Calculations on Al2S2Se (I41md) with DFT (PBEsol) yield a unit-cell parameter a of 6.807 Å, a unit-cell parameter c of 10.33 Å, a crystal density of 2.734 g/cc and a mean distance to the closest neighbouring atom of 2.288 Å.